{"formula": "zinc monoxide", "case": "nitrogen–nitrogen complex (N_O–N_O), charge -1, spin 1/2, about Cs symmetry, nucleus: Zn with 1 N at 1.93 Å and 3 O at 2.00 to 2.02 Å, 1.93 Å from the atom with the most spin", "xc": "HSE06", "quadrupole coupling eQVzz/h of ⁶⁷Zn [MHz]": -19.5, "field-gradient asymmetry η": 0.46, "net spin on the atom (in its Voronoi cell) [electrons]": 0.000, "net s spin on the atom (in its PAW sphere) [electrons]": -0.004, "net p spin on the atom (in its PAW sphere) [electrons]": -0.001, "net d spin on the atom (in its PAW sphere) [electrons]": 0.008}
{"formula": "indium gallium zinc oxide", "sg": "No. 10", "case": "lithium dopant on a zinc site (Li_Zn), Ga and Zn ordered in rows, charge +1, spin 1, about C1 symmetry, nucleus: Zn with 4 O at 1.94 to 1.98 Å, 2.54 Å from the atom with the most spin", "xc": "r2SCAN on HSE06 geometries", "quadrupole coupling eQVzz/h of ⁶⁷Zn [MHz]": -6.62, "net spin on the atom (in its Voronoi cell) [electrons]": 0.022}
{"formula": "diamond cubic Si", "sg": "Fd-3m", "case": "Sn on Si's site next to Zn on Si's site, charge -1, spin 1/2, about C3v symmetry, nucleus: Zn with 3 Si at 2.33 to 2.34 Å and 1 Sn at 2.66 Å, part of the defect, 2.66 Å from the atom with the most spin", "xc": "PBEsol on HSE06 geometries", "quadrupole coupling eQVzz/h of ⁶⁷Zn [MHz]": 38.4, "net spin on the atom (in its Voronoi cell) [electrons]": 0.122}